Simulation summary

Compound & Symmetry & Case & Theory & Remark & Result \\
\hline
W3Ni & Pm-3m & (111) surface, 6.7 Å film & PBE & - & density of states within about 0.2 eV of the Fermi level 1.201 states/eV per atom \\
ordered Sn$_{0.5}$Ge$_2$Si$_{0.5}$N$_4$ & Pm & - & LDA & doubtful: it includes the strain energy of another functional's geometry & formation energy -0.5 eV per atom \\